Calculated properties

MgV4AlC2 (P-6m2), Tl substituting for Al, 1 in 4 by DFT-PBEsol → density of electronic states g(E) within roughly 0.4 eV on either side of the Fermi level 0.626 states/eV per atom
BaPd2Cd (No. 59) by DFT-PBEsol → density of electronic states g(E) within roughly 0.4 eV on either side of the Fermi level 0.402 states/eV per atom
Rh3Sn7 (No. 229), neutral Va_{Rh} center, 40-atom supercell by DFT-r2SCAN → density of electronic states g(E) within roughly 0.4 eV on either side of the Fermi level 0.405 states/eV per atom
Ca2Rh3Al (No. 166), neutral Rh_{Al} center, 24-atom supercell by SOGGA → density of electronic states g(E) within roughly 0.4 eV on either side of the Fermi level 0.748 states/eV per atom
Sc5Ga2Te (No. 69) by DFT-HSE06 → density of electronic states g(E) within roughly 0.4 eV on either side of the Fermi level 0.742 states/eV per atom
Hf2ZrNi4Si4 (No. 12) by DFT (LDA) → density of electronic states g(E) within roughly 0.4 eV on either side of the Fermi level 0.384 states/eV per atom
CuCo2O4 (Fd-3m), neutral F interstitial, 28-atom cell by r2SCAN+rVV10 → density of electronic states g(E) within roughly 0.4 eV on either side of the Fermi level 0.543 states/eV per atom, spin polarization near EF -39.90 %, total magnetic moment per cell 2.971 μB, largest single-site spin moment (m_max) 0.432 μB
Zr5Ge3 (No. 193) by DFT-HSE06 → density of electronic states g(E) within roughly 0.4 eV on either side of the Fermi level 0.385 states/eV per atom
Y5ScAsS5 (No. 1) by DFT-r2SCAN → density of electronic states g(E) within roughly 0.4 eV on either side of the Fermi level 0.422 states/eV per atom, shear modulus (VRH average) 52.26 GPa, Young's modulus E in the Hill approximation 132.6 GPa, excess enthalpy over a mechanical mixture of C2/m Sc6AsS5 and C2/m Y6AsS5 11.85 meV atom⁻¹, νH 0.269, polycrystalline longitudinal sound velocity 5.902 km/s
ordered LaIn1.5Al0.5 (No. 69), Zr_{La} center (14-fold site), 1 out of 12 by DFT-HSE06 → density of electronic states g(E) within roughly 0.4 eV on either side of the Fermi level 0.385 states/eV per atom
IrCoSi (P4/nmm), Ag substituting for Ir, 1 in 8 by vdW-DF → density of electronic states g(E) within roughly 0.4 eV on either side of the Fermi level 1.030 states/eV per atom
Zr3O2 (R-3c) by DFT-PBEsol → density of electronic states g(E) within roughly 0.4 eV on either side of the Fermi level 0.315 states/eV per atom